DFT results

Compound, System, Theory, Remark, Quadrupole coupling C_Q of ¹⁷O [MHz]
amorphous form of InGaZnO4, "O atom (bonded to 1 In, 1 Ga and 1 Zn; 2.67 Å from the defect) at an O vacancy (charge +2; the missing O was bonded to 1 Ga and 2 Zn; nearest metals Zn at 2.2 Å, Ga at 2.5 Å, Zn at 2.8 Å, Ga at 3.1 Å and Ga at 3.5 Å)", LAK on r2SCAN geometries, such values missed their lab check; a learned potential made the glass, 4.62